Compound; Symmetry; System; Theory; on-site magnetic moment of Co in the +1 charge state, integrated over the PAW sphere [μ_B]; on-site magnetic moment of Co in the 0 charge state, integrated over the PAW sphere [μ_B]; on-site magnetic moment of Co in the -2 charge state, integrated over the PAW sphere [μ_B]
rhombohedral ordered PbZr0.5Ti0.5O3; R3m; cobalt replacing titanium (Co_{Ti}); r2SCAN; 1.17; 0.82; 2.65